Calculated properties

compound & symmetry & case & functional & remark & result \\
\hline
bixbyite indium oxide & - & point defect Pt_In, S6-symmetric In site, charge +2, 1 unpaired electron, no free-carrier scattering, 1e20 defects/cm³ & r²SCAN + T-matrix and Boltzmann transport & this method missed its lab check on dopants that give free carriers; the defect's scattering is probably a little low; leaves out scattering by the defect's spin or reorientation; sensitive to a small gap between the defect's levels & lattice thermal conductivity at 200 K 20.1 W/(m K); lattice thermal conductivity at 400 K 9.08 W/(m K); lattice thermal conductivity at 600 K 6.11 W/(m K) \\
α-cristobalite SiO₂(101) slab bearing 4.9 single silanols (≡Si-OH) per square nanometer of surface & - & band of the bend of OH bonded to Sn (the lower in wavenumber of 2 such; 2 modes per cell) at the reacting site before the step Sn-O-H* + HfCl4 → Sn-O-HfCl3* + HCl (earlier: SnCl4 binds at O-H and loses Cl as HCl, then H2O replaces the grafted group's Cl with OH, releasing HCl (three times)), 1.6 nm² cell & DFT (PBEsol) & not checked against measurements & infrared intensity (per cell, field normal to the surface) 31 km/mol \\
rhodium aluminide & Pm3̄m & Ni diffusing by the vacancy mechanism, on Rh's site, paired with a vacancy of Rh & optB86b-vdW on r²SCAN geometries & not checked against measurements & solute-vacancy binding energy (positive if they attract) 0.12 eV \\
ordered GeSe₀.₇₅S₀.₂₅ & P1̄ & point defect Nᵢ, an ordered alloy & r²SCAN+rVV10 & - & distance from the N atom to its nearest neighbour, Ge (charge -1) 1.79 Å; distance from the N atom to its nearest neighbour, Ge (charge -3) 1.85 Å \\
shorted metal-ferroelectric-metal structure of Pca2_1 HfO₂(001) with Mo(110) as top and bottom electrodes & - & 8 cation planes thick, bcc Mo strained to fit the film, abrupt single-domain model, polarization counted from cubic fluorite, with 1/2 O removed for each outermost cation at its top interface, at the bottom electrode & TASK on r²SCAN+rVV10 geometries & the same calculation in r2SCAN+rVV10 missed its lab check; includes any change in the interface's bonding & change in the electron barrier on polarization switching (pointing away from the electrode minus toward it) -0.79 eV \\
reaction of aqueous OH⁻ with Si(SiH₃)₃-Cl (a cluster model of Si after halogen etching) that breaks the Si-Cl bond & - & 6 further explicit waters, etchant at 1 mol/L, direct path with no adduct & LC-ωPBE-D3(BJ)/SMD//B3LYP-D4 & this method missed its lab check; no saddle was found, so a constrained structure stands in for it & Gibbs energy of the transition state relative to the separated reactants (Si-O forms, Si-Cl breaks and H transfer, 25 °C) 28.1 kJ/mol \\
oxidative addition [Ir(Me-amd)(CO)₂] + SiH₂Cl₂ → [IrH(Me-amd)(SiHCl₂)(CO)₂] in the gas phase & - & Me-amd: N,N'-dimethylacetamidinate & ωB97X-D3(BJ) & - & reaction entropy at 298 K and 1 bar -181.2 J/(mol K); zero-point contribution to the reaction enthalpy 4.7 kJ/mol \\
IrO2 & P42/mnm & S migration by the interstitial mechanism, at rest S takes a site of O and pushes that atom out, in the fastest direction, along [001], under 1 bar each of H2S and H2, as if the solution stayed dilute and no compound formed & r²SCAN+rVV10 + harmonic transition-state theory on rescaled r²SCAN geometries and vibrations & not checked against measurements & log10 of the permeability in atoms/(m s) (100 °C) -56.9; log10 of the permeability in atoms/(m s) (400 °C) -22.8; log10 of the permeability in atoms/(m s) (800 °C) -6.9 \\
non-crystalline In–Ga–Zn oxide with [In]:[Ga]:[Zn] = 4:1:1 & - & O atom (bonded to 1 In, 1 Ga and 2 Zn; 2.56 Å from the defect) at an O vacancy holding two H (charge 0; as two H on metals; the missing O was bonded to 3 In and 1 Zn; nearest metals In at 2.2 Å, Zn at 2.2 Å, In at 2.3 Å, In at 2.5 Å and Ga at 3.2 Å) & DFT (r2SCAN) & not checked against measurements; a learned potential made the glass; with the core hole its sign may differ & initial-state O 1s binding-energy shift (relative to its element's mean in the defect-free film) -0.09 eV; initial-state O 1s binding-energy shift (relative to the same atom without the defect) 0.00 eV \\
clean Si₀.₅Ge₀.₅(100)-p(2×2) with buckled dimers & - & surface Si atom (bonded to Si and 2 Ge, and to N of the adsorbate; 0.5 Å below the adsorbate-free surface's top heavy atom) beside reacted Sn(NMe2)4 (split into C6H18N3Sn (on Ge and Si) and C2H6N (on Si)), coverage 0.82 per nm² & r²SCAN on r²SCAN+rVV10 geometries & one random arrangement of the alloy; other products may be lower & Bader charge of Si (ground state) 0.65 e; Bader charge of Si (with the core hole, counting its charge) -0.13 e \\
MgZnO2 (Pmc21) with Sb on 12.5% of the Zn sites (2.6×10²¹ cm⁻³) & - & ordered alloy, periodic array of neutral dopants, at the undoped r2SCAN lattice, site symmetry m, no spin-orbit coupling & DFT (r2SCAN) & not checked against measurements; the host is distorted throughout the cell; another form is close in energy, and other methods may prefer it & calculated mean energy of the second-lowest majority-spin impurity band in the gap (above the valence band edge) 3.03 eV; calculated bottom of the second-lowest majority-spin impurity band in the gap (above the valence band edge) 2.78 eV; calculated top of the second-lowest majority-spin impurity band in the gap (above the valence band edge) 3.19 eV; filling of the second-lowest majority-spin impurity band in the gap 100 %; share on Sb of the second-lowest majority-spin impurity band in the gap 50 %; share on Sb's neighbors of the second-lowest majority-spin impurity band in the gap 30 % \\
gaseous Mo(N(CH3)2)3(SiHCl2) & - & - & PBE0-D3(BJ)//ωB97X-D3(BJ) & - & energy of the triplet relative to the singlet 3.3 kJ/mol \\
gaseous MgCp(SH) & - & name: (cyclopentadienyl)(sulfanyl)magnesium & binary-encounter-Bethe (BEB) theory on G0W0 levels//ωB97X-D3(BJ) & not checked against measurements & electron energy at the peak of the ionization cross section 64 eV \\
niobium(III) nitride & P-6m2 & gold replacing nitrogen, chemical potentials bounded by the elemental phases or spontaneous vacancy formation, competing compounds not considered & RPBE on r²SCAN geometries & not checked against measurements & solution energy (Nb-rich, Au from bulk Au) 8.12 eV; solution energy (N-rich, Au from bulk Au) 10.03 eV \\
pristine RuAl(110) & - & ordered monolayer of the carboxylic acid C3H6O2 (R-COOH → RCOO* + ½ H2, R = ethyl), 3.19 molecules per nm², 2 per cell & r²SCAN+rVV10 on rev-vdW-DF2 geometries & not checked against measurements; r2SCAN+rVV10's magnetism here may be an artefact & reaction energy per molecule (from the uncoated surface and the gas, negative if favourable) -1.50 eV; work function of the uncoated surface 4.82 eV \\
Sb substituting for Si at the coincidence interface of tetragonal MoSi2(110) with N-terminated WC-type TaN(0001) & - & one solute atom per 0.71 nm², matched at 4:9 surface cells, rotated by 0.1°, TaN strained by 2.8% and 2.5% & DFT (r2SCAN) & not checked against measurements; an idealized interface, with no sites tried inside the TaN; the host has moments that may be an artifact; the fracture surfaces are metastable & free-surface segregation energy from a substitutional site in bulk MoSi2 (negative if bound) (solute on the MoSi2 fracture surface) -3.25 eV \\
CoSi2 & Fm-3m & K migration by the vacancy mechanism, on Si's site, paired with a vacancy of Si & DFT (r2SCAN) & - & Bader charge of K (at the transition state) 0.61 e; magnetic moment of K (at the transition state) 0 μB; relaxation volume (at the transition state) 12.4 Å³; shortest K-Co distance (at the transition state) 2.61 Å; shortest K-Si distance (at the transition state) 2.64 Å \\
zinc-blende AlAs & F-43m & Cr on Al's site, in its lowest form at each charge & DD-r²SCAN & not checked against measurements & lowest principal value of the elastic dipole (positive if it expands the crystal) (charge 0) -1.6 eV; middle principal value of the elastic dipole (positive if it expands the crystal) (charge 0) -1.1 eV; highest principal value of the elastic dipole (positive if it expands the crystal) (charge 0) 4.8 eV \\
interstitial boron just below the scandium-terminated (010) surface of ScSi & - & axes c < a < b, 1.7 B atoms/nm², most stable site 2.15 to 4.3 Å deep & RPBE on rescaled rev-vdW-DF2 geometries & the same calculation in rev-vdW-DF2 missed its lab check on pure metals & absorption energy (B taken from gaseous BH3 minus 3/2 H2, negative if exothermic) 0.55 eV; energy relative to B on the surface -0.22 eV \\
aqueous Si–N bond cleavage in Si(NH₂)₂F-N(SiH₃)₂ (Si3N4 cluster model) by H2O with the assistance of NH₃ & - & 3 further explicit waters, etchant at 1 mol/L, an alternative to the lowest path found, associative path & ωB97M-V/C-PCM//B3LYP-D4 & this method missed its lab check; ωB97M-V's Si-N barriers are far below those from measured etch rates & Gibbs energy barrier at 25 °C (largest rise from the reactants or any minimum reached first) 77.4 kJ/mol \\
IGZO & P2/m & Ga_Zn-Zn_Ga associate, with its cations ordered, net spin 1 μB at charge +1 and 0 μB at charge 0, in a metastable form at charge 0 & r²SCAN + one-dimensional multiphonon theory with HSE06 coupling & one charge would lose its carrier to a band; from an extrapolated curve; such values missed their lab check badly, and real capture can be far faster & direct multiphonon capture cross-section at 300 K (hole capture at charge 0) 2.7e-18 cm² \\
Ca-doped, O-deficient tetragonal Hf₀.₇₅Zr₀.₂₅O₂ (P42/nmc) with Ca on 6.25% of cation sites and compensating vacancies on 3.12% of O sites & - & stress-free, one quasi-random Hf23Zr7Ca2O62 cell & hybrid DFT (HSE06) & not checked against measurements; the tetragonal cell is distorted, and is tetragonal only on average & calculated band gap (counting any defect levels) 5.79 eV \\
β-Si₃N₄(0001) with NH₂ and NH coverages of 6.0 and 6.0 nm⁻² & - & etch step (*N)2(*NH)SiCl + HCl(g) → (*N)(*NH)SiCl2 + *NH (HCl breaking the Si-N back bond (to *N)), 1.50 nm² cell & r²SCAN+rVV10 & not checked against measurements & reaction energy (from the separated reactants to the product) 1.91 eV; reaction energy (from the separated reactants to the product, at the best site found) 0.72 eV \\
silicon nitride wet-etch step in which aqueous H₃O⁺ breaks the Si-N bond of the model cluster Si(NH₂)₃-NH₂ by acid hydrolysis & - & 4 further explicit waters, etchant at 1 mol/L, associative path & ωB97M-V/C-PCM//B3LYP-D4 & this method missed its lab check; the change with temperature is unreliable; ωB97M-V's Si-N barriers are far below those from measured etch rates & log10 of the Eyring rate per bond in s⁻¹ (80 °C, 1 mol/L of etchant) 7.7; log10 of the Eyring rate per bond in s⁻¹ (160 °C, 1 mol/L of etchant) 9.0 \\